Crystal  System  Functional  Remark  Result
an antiparallel bilayer of CdI2-type CaCl2 on InSe with its upper layer shifted 5/6 of the cell's long diagonal from AbbA AcB stacking  sites lettered from the bottom, anions in capitals, strained to a common lattice, AbbA BaC is at 1/3  r2SCAN+rVV10  not checked against measurements  stacking energy relative to AbbA BaC 49.74 meV per unit cell; interlayer separation measured between the facing planes of atoms 3.536 Å; potential step (top vacuum minus bottom vacuum) 63.0 mV
HF2⁻-mediated cleavage of the Ge-O bond of Ge(OH)3-OH in water  1 M etchant, 3 more waters treated explicitly, associative channel  ωB97M-V/SMD//B3LYP-D4  this method missed its lab check  product complex (PC) electronic energy relative to infinitely separated reactants -94.1 kJ mol⁻¹